Computed values

Q: What does r2SCAN give for Pd6Cu2Ag (No. 69)?
A: The per-atom electron population of the occupied Pd(4d) states is 9.4, the E_F-referenced center of mass of the occupied Pd 4d partial DOS is -2.34 eV, the per-atom electron population of the occupied Cu(3d) states is 9.8, the E_F-referenced center of mass of the occupied Cu 3d partial DOS is -1.96 eV, the per-atom electron population of the occupied Ag(4d) states is 9.8 and the E_F-referenced center of mass of the occupied Ag 4d partial DOS is -4.41 eV.

Q: What does r2SCAN give for ScAuIn (No. 190)?
A: The formation energy per atom is -0.75 eV per atom.

Q: What does r2SCAN give for Sc3PdGa5 (P-62m)?
A: The Sc 3d projected DOS at the Fermi level (states/eV per Sc atom) is 0.52, the Pd 4d projected DOS at the Fermi level (states/eV per Pd atom) is 0.080, the Ga 4s projected DOS at the Fermi level (states/eV per Ga atom) is 0.010 and the Ga 4p projected DOS at the Fermi level (states/eV per Ga atom) is 0.11.

Q: What does r2SCAN with spin–orbit coupling give for Rb2HfH6 (No. 40)?
A: The spin splitting ΔE_VB is 0.00 meV, the conduction-band spin splitting is 8 meV and the conduction-band spin-splitting coefficient α is 0.20 eV Å.

Q: What does r2SCAN give for Ca3Au9Sb2 (No. 71)?
A: The formation energy per atom is -0.49 eV per atom.

Q: What does r2SCAN give for YScHg (No. 11)?
A: The net spin magnetisation including spin-orbit coupling is 0.14 μB per formula unit.

Task: estimate the r2SCAN result for W-phase YMgZn2.
Answer: ε_2^inter(0.5 eV) 6.8, ε_2^inter(0.75 eV) 11, ε_2^inter(1 eV) 20, ε_2^inter(1.25 eV) 27, ε_2^inter(1.5 eV) 22 and ε_2^inter(2 eV) 11

Q: What does r2SCAN+rVV10 shifted to the HSE06 gap give for Cs2NbI2Cl4 (No. 139)?
A: The calculated blueshift of the absorption onset from the bandgap is 0.47 eV, the direct absorption edge (α = 10 μm⁻¹) is 1.68 eV, the 589 nm absorption coefficient due to k-conserving transitions is 0.00 per μm and the ideal solar cell efficiency η (thickness L = 0.5 μm, direct absorption) is 8.9 %.

Q: What does r2SCAN+rVV10 shifted to the HSE06 gap give for HfZr3S8 (No. 166)?
A: The calculated blueshift of the absorption onset from the bandgap is 0.91 eV, the direct absorption edge (α = 10 μm⁻¹) is 2.66 eV, the 589 nm absorption coefficient due to k-conserving transitions is 0.22 per μm and the ideal solar cell efficiency η (thickness L = 0.5 μm, direct absorption) is 10.8 %.

Task: estimate the r2SCAN result for SrVSeO6 (No. 163).
Answer: splitting between the top valence band and the next same-spin band 0.00 eV

Task: estimate the r2SCAN result for Ca8Rh2Ag (No. 8).
Answer: cell volume per atom 30.3 Å³/atom

Task: estimate the r2SCAN shifted to the HSE06 gap result for Hf2NiRuSb2 (I-42d).
Answer: n(E ⊥ c) at 589 nm 4.90 and refractive index along the c axis at 589 nm 5.23

Q: What does r2SCAN give for Ca2InSbN (No. 123)?
A: The Ca 3d projected DOS at the Fermi level (states/eV per Ca atom) is 0.064, the In 5s projected DOS at the Fermi level (states/eV per In atom) is 0.18, the In 5p projected DOS at the Fermi level (states/eV per In atom) is 0.15, the Sb 5s projected DOS at the Fermi level (states/eV per Sb atom) is 0.019, the Sb 5p projected DOS at the Fermi level (states/eV per Sb atom) is 0.11 and the N 2p projected DOS at the Fermi level (states/eV per N atom) is 0.11.

Q: What does r2SCAN give for CaMgIn3 (No. 119)?
A: The mean Bader atomic volume of calcium is 17.2 Å3, the mean Bader atomic volume of magnesium is 8.3 Å3 and the mean Bader atomic volume of indium is 36.0 Å3.

Task: estimate the r2SCAN shifted to the HSE06 gap result for Li2NpSnSe4 (No. 10).
Answer: calculated blueshift of the absorption onset from the bandgap 0.07 eV, direct absorption edge (α = 10 μm⁻¹) 0.93 eV, 589 nm absorption coefficient due to k-conserving transitions 5.9 per μm and ideal solar cell efficiency η (thickness L = 0.5 μm, direct absorption) 17.4 %

Task: estimate the r2SCAN result for Cr3CoP4 (Pm).
Answer: stiffness matrix element C11 231 GPa, stiffness matrix element C12 36.1 GPa, stiffness matrix element C13 66.8 GPa, stiffness matrix element C22 152 GPa, stiffness matrix element C23 41.4 GPa and stiffness matrix element C33 226 GPa